Calculated properties

4H-SiC, Be-on-Si substitution (Be$_\text{Si}$), 4H structure at 300 K, h site of the Si sublattice, defect charge -2, 1 × 10^20 defects per cm³, scattering by free carriers omitted, single-mode RTA by PBEsol (partly with r²SCAN force constants) + T-matrix and Boltzmann transport (remark: the same calculation in r2SCAN missed its lab check on dopants that give free carriers; the defect's scattering is probably a little low; the change in the bonds probably reaches beyond the atoms calculated) -> phonon frequency f_50 at 50% of the accumulated κ$_{ph}$ 4.1 THz, phonon MFP Λ at κ$_{cum}$/κ$_{L}$ = 50% 1000 nm